Simulation summary

Task: estimate the DFT (r2SCAN) result for an O atom (bonded to 1 In and 2 Ga; 4.00 Å from the defect) at an O vacancy holding one H (charge +1; as H on metal; the missing O was bonded to 1 In, 1 Ga and 1 Zn; nearest metals In at 1.7 Å, Zn at 2.1 Å, Ga at 2.4 Å, In at 3.2 Å and In at 3.4 Å) in amorphous multicomponent oxide with In, Ga and Zn cations in a mole ratio of 2:3:1 (remark: not checked against measurements; a learned potential made the glass; includes a lasting rearrangement of the glass; without the cell's charged background, about 0.2 eV higher per unit of positive charge; with the core hole its sign may differ).
Answer: initial-state O 1s core-level binding energy shift relative to the O average in the defect-free film -0.36 eV and O 1s binding energy shift in the initial-state approximation, relative to the same atom without the defect 0.01 eV